Computed values

With r2SCAN, we obtain for the (100) surface of LaNi2Al5 (Immm) (ending in LaNi2Al5 over LaNi2Al5) a surface energy of 1.6 J/m2.